First-principles data

GGA-PBEsol predicts that the band of the O-H stretch of weakly hydrogen-bonded OH bonded to two Al (one mode per cell) at the reacting site before the step O-HfCl3* + H2O → O-HfCl2(OH)* + HCl (earlier: HfCl4 binds at O-H and loses Cl as HCl) on hydroxylated α-Al2O3(0001) (15.3 bridging OH/nm²) (1.4 nm² cell) (remark: such values missed their lab check in r2SCAN+rVV10) has a harmonic wavenumber of 3566 cm-1.
a collision-limit estimate on ωB97M-V//PBE0-D3(BJ) with Lindemann falloff predicts that the gas-phase reaction cyclo[C(CH2CH3)(SiH3)CHCHCHCH] → EtCp + SiH3 (remark: not checked against measurements) has a log10 of an upper bound on the rate constant in s⁻¹ (300 °C, in 100 Pa of N2) of -6.5.
ωB97X-D3(BJ) predicts that gaseous SnHBr3⁺ (doublet, cation of: tribromohydridotin) has a lowest Hirshfeld spin population on one Br atom of 0.00 and a highest Hirshfeld spin population on one Br atom of 0.50.
r²SCAN+rVV10//rev-vdW-DF2 predicts that adsorbed Ni(PF3)3 on Si-terminated NiSi2(111) (remark: the same calculation in rev-vdW-DF2 missed its lab check) has a formation energy (against Ni(s), HF(g), PH3(g) and H2(g)) of -7.07 eV.
PBEsol + Boltzmann transport with a constant mean free path predicts that Ni3Ti-type Pd3Zr (r2SCAN structure) (remark: the same calculation in r2SCAN missed its lab check; a component's sign depends on the scattering that is assumed) has an ordinary weak-field Hall coefficient at 295 K (negative if electron-like) (field along a) of -1.65 ×10⁻¹⁰ m³/C, an ordinary weak-field Hall coefficient at 295 K (negative if electron-like) (field along c) of 18.3 ×10⁻¹⁰ m³/C and an ordinary weak-field Hall coefficient at 295 K (negative if electron-like) (averaged over directions) of 5.01 ×10⁻¹⁰ m³/C.
r²SCAN+rVV10 gives the reaction Si-Si + NH3 → Si-NH2 + H-Si of one molecule with one Si-Si bond in hydrogenated amorphous silicon carbide (SiC:H) with 42% H (modelled as Si40C44H60) (at one 2.33 Å bond picked as typical, with the attacked Si bonded to 1 H, 1 C and 2 Si, and the leaving Si to 3 C and 1 Si at angles of 99°, 103° and 114° to the bond, in the product) (remark: the glass is a bond-switching model; other bonds change too) a distance from the attacked Si to the leaving Si of 3.06 Å, a distance from the attacked Si to the molecule's N of 1.73 Å, a distance from the molecule's N to the transferred H of 2.09 Å and a distance from the leaving Si to the transferred H of 1.47 Å.
rev-vdW-DF2//r²SCAN+rVV10 gives the reaction In* + F* + Zn(C2H5)2(g) → In(C2H5)* + ZnF(C2H5)(g) at a top In atom (originally bonded to 6 F) on (01-12) facet of InF3 (1.17 nm² cell) (remark: not checked against measurements; a state may be metastable) a reaction energy of the ligand's uptake of 0.02 eV.
r²SCAN+rVV10 predicts that HfCl4 adsorbed on a full inhibitor layer of 1,2-ethanedithiol (bound by ethanedithiol + NH2* → C2H5S2* + NH3; 3.4 per nm²), less one molecule per cell, on amorphous Si3N4 with 4.3 NH2 and 4.3 NH per nm² (1.16 nm² cell) (remark: one patch of a glass that a learned potential made; the reference layer relaxed to a lower form; the slab has a lower form) has a shortest distance from the molecule's Cl to the surface's H of 2.25 Å, a shortest distance from the molecule's Hf to an inhibitor's S of 2.71 Å, a shortest distance from the molecule's Hf to the surface's N of 2.38 Å, a height of the precursor's Hf above the undisturbed layer's top heavy atom of -1.4 Å and a net Bader charge of the adsorbed molecule of -0.16 e.
DFT-LDA gives perovskite SrTiO3 with 2 Hf for Ti in 8 formula units (one quasi-random cell, stress-free, space group Cmc21, pseudocubic axes a ≤ b ≤ c) (remark: the same calculation in PBEsol on the r2SCAN+rVV10 structure missed its lab check; functionals give different space groups) an optical permittivity along a of 5.73, an optical permittivity along b of 5.73 and an optical permittivity along c of 5.49.
scalar-relativistic r²SCAN gives the isolated neutral Sb–Te diatomic system (lowest electronic state found, positive if the Te end is positive) a dipole moment (0.35 Å apart) of 0.10 D, a dipole moment (0.4 Å apart) of 2.31 D, a dipole moment (0.45 Å apart) of 0.35 D, a dipole moment (0.5 Å apart) of 0.28 D, a dipole moment (0.6 Å apart) of -0.04 D and a dipole moment (0.7 Å apart) of 0.21 D.
LAK on r²SCAN geometries predicts that a Ga atom (bonded to 5 O; to 4 O without the defect; 3.71 Å from the defect) at interstitial H (charge -1; as H on metal; nearest metals In at 1.7 Å, Ga at 1.9 Å, Zn at 2.9 Å, Ga at 3.0 Å and Ga at 3.2 Å) in amorphous In-Ga-Zn-O (In:Ga:Zn = 3:1:2) (remark: such values missed their lab check; a learned potential made the glass; usually not the lowest form at this charge) has a quadrupole coupling C_Q of ⁷¹Ga of -16.7 MHz.
LAK on r²SCAN geometries gives an In atom (bonded to 6 O; 3.66 Å from the defect) at an O vacancy holding one H (charge +1; as H on metal; the missing O was bonded to 2 In and 1 Ga; nearest metals Ga at 1.8 Å, In at 2.6 Å, In at 2.6 Å, Ga at 2.9 Å and In at 3.6 Å) in amorphous In-Ga oxide (In:Ga = 3:1) (remark: such values missed their lab check, which had only other elements; a learned potential made the glass) a quadrupole coupling C_Q of ¹¹⁵In of -95 MHz.
RPBE at r²SCAN's lattice gives the fluorine-vacancy pair (F_O–V_Hf) in zircon-type hafnium orthosilicate (charge -3, Cs symmetry) a bond length F-Si (at the defect) of 1.627 Å.
PBEsol on HSE06 geometries predicts that O on N's site in Si2N2O (space group Cmc21) (charge 0, spin 1/2, about C1 symmetry, nucleus: Si with 1 O at 1.62 Å and 2 N at 1.75 Å, with the most spin) (remark: this charge is never the stable one; the isotropic part lacks core polarization) has an isotropic ²⁹Si hyperfine coupling a of -946 MHz and an axial ²⁹Si hyperfine coupling b (A∥ = a + 2b) of -55.6 MHz.
a collision-limit estimate on CCSD(T)//PBE0-D3(BJ) with Lindemann falloff gives the gas-phase reaction SiH3N(C(CH3)(NCH(CH3)2))(CH(CH3)2) → SiH3N(C(CH3)(NCH(CH3)2))(CHCH3) + CH3 (remark: not checked against measurements) a log10 of an upper bound on the rate constant in s⁻¹ (300 °C, in 100 Pa of N2) of -9.8.
ωB97M-V/SMD//B3LYP-D4 gives the aqueous cleavage of the Hf-N bond of Hf(NH2)3-NHHf(NH2)3 (a cluster model of a nitrogen-rich nitride of Hf) by HCl (3 further explicit waters, etchant at 1 mol/L, its parts already together, a path on which the metal first binds the new group) (remark: this method missed its lab check; no saddle was found, so a constrained structure stands in for it; includes the metal's uptake of water; the metal may hold too few waters; forms with a further bridge, which can be much lower, were left out) a Gibbs energy of the second transition state relative to the separated reactants (Hf-N breaks, 25 °C) of -395.9 kJ/mol.
B3LYP-D4/C-PCM predicts that the first intermediate in the aqueous cleavage of the Ge-O bond of Ge(OH)3-OSi(OH)3 (a cluster model of SiGe's oxide) by HF with H3O⁺ (3 further explicit waters, etchant at 1 mol/L, its parts already together, associative path; at this point: adduct) has a Ge-O distance (bond to the leaving group) of 1.896 Å, a Ge-F distance (new bond) of 1.865 Å and an angle between the new bond and the bond to the leaving group of 178 degrees.
TASK predicts that N_2O≡Si dangling bond near the Si(001)/Si4O5N2 interface (4.1 Å into the amorphous Si4O5N2 from interface 1) (remark: one site in one model; shallow levels aren't counted) has a stable charge across the gap of Si of 0.00 e.
r²SCAN predicts that (111) cleavage with P replacing Al atoms at the fracture plane in Al (aluminum) (space group Fm-3m) (3.63 P per nm² or 1 per 4 primitive cells of the plane, neutral cell, cut between atomic planes 2.30 Å apart) (remark: not checked against measurements) has a relaxed work of separation (both faces together) of 1.364 J/m².
HSE06 on r²SCAN geometries predicts that a Ga atom (bonded to 5 O; to 6 O without the defect; 2.33 Å from the defect) at an O vacancy holding one H (charge +1; as H on metal; the missing O was bonded to 1 In and 2 Ga; nearest metals Ga at 1.8 Å, In at 2.2 Å, Ga at 2.3 Å, Ga at 3.4 Å and Ga at 3.7 Å) in non-crystalline In-Ga oxide of metal composition In:Ga = 1:5 (remark: such values missed their lab check; a learned potential made the glass) has a quadrupole coupling C_Q of ⁷¹Ga of 24.1 MHz.
r²SCAN-D4//ωB97X-D3(BJ) predicts that gaseous RuO2F⁺ (triplet, cation of: fluorodioxoruthenium) (remark: the singlet is spin-contaminated, so the true gap may differ much; a ground state's spin is unsure) has an electronic energy of the singlet relative to the triplet of 0.06 eV.
ωB97M-V//ωB97X-D3(BJ) gives TiF2(OH) → TiF2 + OH (gas phase) (remark: not checked against measurements) a bond dissociation energy at 0 K of 5.13 eV.
GGA-PBEsol predicts that substitutional cadmium on the aluminum site (Cd_Al) in L12 scandium trialuminide (remark: not checked against measurements) has a lowest principal value of the elastic dipole (positive if it expands the crystal) of 2.1 eV, a middle principal value of the elastic dipole (positive if it expands the crystal) of 3.2 eV and a highest principal value of the elastic dipole (positive if it expands the crystal) of 3.2 eV.
CCSD(T)//ωB97X-D3(BJ) predicts that the gas-phase dissociative ionization e⁻ + YCl2(NHMe) → YCl2⁺ + NHMe + 2 e⁻ (remark: not checked against measurements) has a thermochemical threshold energy at 0 K of 10.71 eV.
binary-encounter-Bethe (BEB) theory on Hartree-Fock orbitals with an ωB97M-V threshold gives gaseous TaO(OH)2 (name: dihydroxooxotantalum) (remark: not checked against measurements; Hartree-Fock's electronic state may differ from DFT's) an electron-impact ionization rate coefficient (Maxwellian electrons, kT = 2 eV) of 2.4e-16 m³/s, an electron-impact ionization rate coefficient (Maxwellian electrons, kT = 3 eV) of 1.7e-15 m³/s, an electron-impact ionization rate coefficient (Maxwellian electrons, kT = 5 eV) of 1e-14 m³/s and an electron-impact ionization rate coefficient (Maxwellian electrons, kT = 10 eV) of 5.5e-14 m³/s.
r²SCAN+rVV10 predicts that adsorbed pyridine on the bare Cu(111) surface (coverage 1.14 per nm², intact) has a net Bader charge on the adsorbate of 0.04 e and a work function change on adsorption of -1.68 eV.
ωB97M-V//ωB97X-D3(BJ) predicts that the gas-phase dissociative electron attachment e⁻ + GaCl(OEt) → GaCl⁻ + OEt (remark: not checked against measurements; a structure keeps a stray imaginary mode) has a thermochemical threshold energy at 0 K of 1.18 eV.
r²SCAN predicts that an O atom (bonded to 1 In and 3 Zn; 2.75 Å from the defect) at an O vacancy holding two H (charge 0; as two H on metals; the missing O was bonded to 1 In and 3 Zn; nearest metals Zn at 1.9 Å, Zn at 2.1 Å, Zn at 2.2 Å, In at 2.3 Å and Zn at 3.0 Å) in amorphous In-Zn oxide (In:Zn = 1:3) (remark: not checked against measurements; a learned potential made the glass; with the core hole its sign may differ) has an initial-state O 1s binding-energy shift (relative to its element's mean in the defect-free film) of -0.17 eV and an initial-state O 1s binding-energy shift (relative to the same atom without the defect) of -0.18 eV.
ωB97X-D3(BJ) predicts that gaseous VCl3(NHMe)⁻ (triplet, anion of: trichloro(methylamido)vanadium) has a Hirshfeld charge on the V atom of 0.25 e, a least positive Hirshfeld charge on one Cl atom of -0.37 e, a most positive Hirshfeld charge on one Cl atom of -0.35 e, a Hirshfeld charge on the methylamido ligand of -0.19 e, a Hirshfeld spin population on the V atom of 1.83 and a lowest Hirshfeld spin population on one Cl atom of 0.04.
r²SCAN predicts that the fluorine-fluorine pair (F_O–F_O) in HfZrO4 (HZO) (space group Pc) (an ordered alloy, in its lowest form at each charge) (remark: the pair may not be bound; its two charges lie on unlike sites or axes; not checked against measurements) has a transition level above valence band (+2/-2) of 4.25 eV, a pressure coefficient of the transition level's height above the valence band (+2/-2) of 7 meV/GPa and a pressure coefficient of the transition level's depth below the conduction band (+2/-2) of 6 meV/GPa.
r²SCAN+rVV10 gives an (010)-oriented 180° domain boundary in polar orthorhombic HfO2, space group Pca2_1 (with the tetragonal pattern kept and the polar layers shifted by half a cell, strained across the polar axis by +3% along a and 0% along b) a mean bond length of Hf (inside a domain) of 2.160 Å, a mean bond length of Hf (at the wall) of 2.140 Å and a mean bond length of Hf (at the moving wall's transition state) of 2.203 Å.
r²SCAN+rVV10 predicts that the reaction Me* → CH2* + H* (ligand's decomposition on a metal; following CH4 → Me* + H) on adsorbate-free Ir(111) (1.02 nm² cell) has a zero-point correction to the activation barrier of -0.11 eV and a zero-point correction to the reaction energy of -0.14 eV.